When interstitial Zn near the a-SiO2/a-InGaZnO4 interface in structure model 2 (z = 0.7 Å into a-SiO2 (z = 0 at interface 1), nearest bonded atoms 4 O at q = +2 and 4 O at q = 0) is calculated with HISS (remark: one site in one model; includes a wider rearrangement of the stack; not converged with the cell's size; the same calculation in HSE06 missed its lab check), the (+2/0) charge transition level above the a-InGaZnO4 VBM is 3.03 eV.